DFT results

Q: What does vdW-DF2 give for BeGaB [F-43m]?
A: The Poisson's ratio (Hill) is 0.286, the longitudinal sound speed in the polycrystalline material is 6.662 km/s, the polycrystalline transverse sound velocity is 3.647 km/s and the θ_D from elastic constants is 547.5 K.

Task: estimate the rigid-ion Morse (force field) result for Zn6GeO8 [Fm-3m].
Answer: Poisson's ratio (Hill) 0.257, longitudinal sound speed in the polycrystalline material 6.537 km/s, polycrystalline transverse sound velocity 3.739 km/s and θ_D from elastic constants 579.9 K

Task: estimate the PBEsol+D3(BJ)-ATM result for sodium hexafluorotantalate (NaTaF₆) [Fm-3m].
Answer: Poisson's ratio (Hill) 0.318

Q: What does PBEsol give for Hf₃VC₄ [Pm-3m]?
A: The Poisson's ratio (Hill) is 0.205, the longitudinal sound speed in the polycrystalline material is 6.684 km/s, the polycrystalline transverse sound velocity is 4.070 km/s and the θ_D from elastic constants is 593.6 K.